With r2SCAN on r2SCAN+rVV10 geometries, we obtain for the 180° domain wall on the (10-10) plane in wurtzite Zn0.667Mg0.333O (inversion boundary IDB* with zigzag structure, one sample of random alloy disorder on 216 sites) (remark: not checked against measurements) a domain wall energy of 153 mJ/m² and a mean ΔE_DW,mig (flat wall, single step) of 215 mJ/m².